Computed values

Task: estimate the G0W0@ωB97X-D3(BJ)//ωB97X-D3(BJ) result for gaseous Co(CO)2(NO)(py) (name: dicarbonyl(nitrosyl)(pyridine)cobalt) (remark: not checked against measurements; spin-contaminated).
Answer: binding energy of the occupied level numbered 13 from the HOMO, degenerate sets counted once 13.8 eV, binding energy of the occupied level numbered 14 from the HOMO, degenerate sets counted once 14.2 eV, binding energy of the occupied level numbered 15 from the HOMO, degenerate sets counted once 14.4 eV, binding energy of the occupied level numbered 16 from the HOMO, degenerate sets counted once 14.7 eV, binding energy of the occupied level numbered 17 from the HOMO, degenerate sets counted once 14.7 eV and binding energy of the occupied level numbered 18 from the HOMO, degenerate sets counted once 14.8 eV

Q: What does G0W0@ωB97X-D3(BJ)//ωB97X-D3(BJ) give for gaseous ZrCp(NMe2) (name: (cyclopentadienyl)(dimethylamido)zirconium) (remark: not checked against measurements)?
A: The binding energy of the occupied level numbered 13 from the HOMO, degenerate sets counted once is 15.4 eV, the binding energy of the occupied level numbered 14 from the HOMO, degenerate sets counted once is 17.4 eV, the binding energy of the occupied level numbered 15 from the HOMO, degenerate sets counted once is 17.8 eV, the binding energy of the occupied level numbered 16 from the HOMO, degenerate sets counted once is 19.6 eV, the binding energy of the occupied level numbered 17 from the HOMO, degenerate sets counted once is 22.4 eV and the binding energy of the occupied level numbered 18 from the HOMO, degenerate sets counted once is 26.7 eV.

Task: estimate the G0W0@ωB97X-D3(BJ)//ωB97X-D3(BJ) result for gaseous CuF(hfac) (name: fluoro(hexafluoroacetylacetonato)copper) (remark: not checked against measurements).
Answer: binding energy of the occupied level numbered 13 from the HOMO, degenerate sets counted once 15.2 eV, binding energy of the occupied level numbered 14 from the HOMO, degenerate sets counted once 15.5 eV, binding energy of the occupied level numbered 15 from the HOMO, degenerate sets counted once 15.5 eV, binding energy of the occupied level numbered 16 from the HOMO, degenerate sets counted once 15.5 eV, binding energy of the occupied level numbered 17 from the HOMO, degenerate sets counted once 15.6 eV and binding energy of the occupied level numbered 18 from the HOMO, degenerate sets counted once 16.0 eV

Q: What does G0W0@ωB97X-D3(BJ)//ωB97X-D3(BJ) give for gaseous SeOCl (name: chlorooxoselenium) (remark: not checked against measurements)?
A: The binding energy of the occupied level numbered 13 from the HOMO, degenerate sets counted once is 21.7 eV, the binding energy of the occupied level numbered 14 from the HOMO, degenerate sets counted once is 26.2 eV, the binding energy of the occupied level numbered 15 from the HOMO, degenerate sets counted once is 30.8 eV and the binding energy of the occupied level numbered 16 from the HOMO, degenerate sets counted once is 31.6 eV.

Task: estimate the G0W0@ωB97X-D3(BJ)//ωB97X-D3(BJ) result for gaseous Ru(allyl)Br(CO)2 (name: (allyl)bromodicarbonylruthenium) (remark: not checked against measurements).
Answer: binding energy of the occupied level numbered 13 from the HOMO, degenerate sets counted once 16.6 eV, binding energy of the occupied level numbered 14 from the HOMO, degenerate sets counted once 17.3 eV, binding energy of the occupied level numbered 15 from the HOMO, degenerate sets counted once 19.3 eV, binding energy of the occupied level numbered 16 from the HOMO, degenerate sets counted once 19.6 eV, binding energy of the occupied level numbered 17 from the HOMO, degenerate sets counted once 22.3 eV and binding energy of the occupied level numbered 18 from the HOMO, degenerate sets counted once 22.6 eV

Q: What does G0W0@ωB97X-D3(BJ)//ωB97X-D3(BJ) give for gaseous AuMe3(PMe3) (name: trimethyl(trimethylphosphine)gold) (remark: not checked against measurements)?
A: The binding energy of the occupied level numbered 13 from the HOMO, degenerate sets counted once is 14.9 eV, the binding energy of the occupied level numbered 14 from the HOMO, degenerate sets counted once is 15.6 eV, the binding energy of the occupied level numbered 15 from the HOMO, degenerate sets counted once is 16.0 eV, the binding energy of the occupied level numbered 16 from the HOMO, degenerate sets counted once is 18.6 eV, the binding energy of the occupied level numbered 17 from the HOMO, degenerate sets counted once is 20.7 eV and the binding energy of the occupied level numbered 18 from the HOMO, degenerate sets counted once is 21.3 eV.

Q: What does G0W0@ωB97X-D3(BJ)//ωB97X-D3(BJ) give for gaseous acnac (name: the neutral radical of the 4-methylamino-3-penten-2-onato ligand) (remark: not checked against measurements)?
A: The binding energy of the occupied level numbered 13 from the HOMO, degenerate sets counted once is 14.7 eV, the binding energy of the occupied level numbered 14 from the HOMO, degenerate sets counted once is 15.0 eV, the binding energy of the occupied level numbered 15 from the HOMO, degenerate sets counted once is 15.3 eV, the binding energy of the occupied level numbered 16 from the HOMO, degenerate sets counted once is 15.7 eV, the binding energy of the occupied level numbered 17 from the HOMO, degenerate sets counted once is 15.9 eV and the binding energy of the occupied level numbered 18 from the HOMO, degenerate sets counted once is 16.6 eV.

Task: estimate the G0W0@ωB97X-D3(BJ)//ωB97X-D3(BJ) result for gaseous PdOBr (name: bromooxopalladium) (remark: not checked against measurements).
Answer: binding energy of the occupied level numbered 13 from the HOMO, degenerate sets counted once 23.3 eV, binding energy of the occupied level numbered 14 from the HOMO, degenerate sets counted once 28.1 eV and binding energy of the occupied level numbered 15 from the HOMO, degenerate sets counted once 31.4 eV